DFT results

## InGaSe2 (space group R3m)
PET-OMAD-S+D3(BJ) (machine-learned potential) results
mean atomic volume: 25 Å^3/atom

## InB2P2As (space group I-4m2), Li_i^{0}, 30-atom cell, from the pure elements
DFT (PBEsol) results
formation energy: 1.0 eV

## Ta2VNb3C6 (space group C2/m)
PET-OMAD-S (machine-learned potential) results
aggregate shear-wave velocity VS: 3.946 km s⁻¹
Debye temperature from elastic wave velocities: 593.9 K

## In2Ga2SSe3 (space group P3m1), Cd substituting for Ga (next to 1 Ga and 3 Se), 1 in 8
PBE+D3 results
remark: doubtful: it includes the strain energy of another functional's geometry
substitution energy: 0.8 eV

## Si2CGe (space group Cm), B_C (site 1 of 3), 16.7% B
DFT-LDA results
lattice parameter a: 11.59 Å
b lattice parameter: 3.332 Å
length of lattice vector c: 10.06 Å
doped-site bond distance d_avg, averaged over the 4 nearest neighbours: 1.975 Å
lattice volume change on a per-atom basis: 0.852 %

## LaRu2Al2B (space group P4/mmm), neutral B vacancy, 24-atom cell, from the pure elements
PET-OMat-S (machine-learned potential) results
formation energy: 1.8 eV

## Ti2SiGe (space group P-6m2)
DFT (PBEsol) results
lattice parameter a: 3.474 Å
length of lattice vector c: 6.478 Å
density: 4.818 g/cc
mean NN distance: 2.567 Å
minimum atomic pair distance r_min: 2.556 Å

## Pd (space group Fm-3m), Pt substituting for Pd, 1 in 27
DFT (r2SCAN) results
substitution energy: -0.1 eV